Calculated properties

CCHCC* fragmentation step giving CHC* + C2* on an Mo(110) slab by r2SCAN+rVV10//rev-vdW-DF2 (remark: not checked against measurements) → ΔE_r (each adsorbed species calculated separately) -1.19 eV
amorphous SiO2 with 4.1 OH per nm², reaction [CH3O3S]* + Hf(NMe2)4 → NMe2* + [CH3O3S]Hf(NMe2)3 (Hf(NMe2)4 = tetrakis(dimethylamido)hafnium) at a full inhibitor layer of methanesulfonic acid (bound by MeSO3H + OH* → CH3SO3* + H2O; 3.4 per nm²), 1.45 nm² cell by ωB97M-V//r2SCAN+rVV10 (remark: not checked against measurements; one patch of a glass that a learned potential made; the separated products may be too high; the slab has a lower form) → energy of the separated products relative to the separated reactants -0.72 eV
reaction Ru(Me-amd)* + O* → Ru(CH3NC(CH3)NCH2)* + OH* on Ru(10-15), Me-amd: N,N'-dimethylacetamidinate by RPBE//rev-vdW-DF2 (remark: this method puts whole depositions too far uphill) → ΔE_r (each adsorbed species calculated separately) -0.07 eV
OH-terminated amorphous HfO2 (6.7 OH nm⁻²), reaction OH* + toluidine → C7H8N* + H2O (toluidine = p-toluidine), A = 1.19 nm² per cell by rev-vdW-DF2//r2SCAN+rVV10 (remark: not checked against measurements; one patch of a glass that a learned potential made) → energy change of reaction from isolated reactants to adsorbed products -0.24 eV, energy of the separated products relative to the separated reactants 0.61 eV, overall energy change from isolated reactants to isolated products (with annealing of the surface) 0.32 eV, energy of desorption of the volatile product 0.85 eV
the reaction NCCN* → CCN* + N* on Rh(211) by r2SCAN+rVV10//rev-vdW-DF2 (remark: not checked against measurements; the slab's lower magnetic state isn't used) → ΔE_r (each adsorbed species calculated separately) -0.86 eV
W(CH3)2(CH)* fragmentation step giving W(CH3)2* + CH* on an W(110) slab by RPBE//rev-vdW-DF2 (remark: this method puts whole depositions too far uphill) → ΔE_r (each adsorbed species calculated separately) -0.39 eV
SiH3Br* dissociation to SiH3* + Br* over the hexagonal MoSi2(10-11) surface with Si termination by rev-vdW-DF2 (remark: not checked against measurements; the surface itself rearranges) → ΔE_r (each adsorbed species calculated separately) -1.11 eV
the reaction Ni(cyclo[CCHCHCHCH])* → Ni* + cyclo[CCHCHCHCH]* on Si-terminated NiSi2(111) by RPBE//rev-vdW-DF2 (remark: this method puts whole depositions too far uphill) → ΔE_r (each adsorbed species calculated separately) 0.32 eV